DFT results

## Ge (space group Fd-3m), under a constant hydrostatic pressure of 4 GPa, in tension along [100], other stresses relaxed, stress and strain counted from the hydrostatic state
r2SCAN results
interatomic distance for the most elongated Ge–Ge neighbor pair under 27.5% tensile strain: 2.570 Å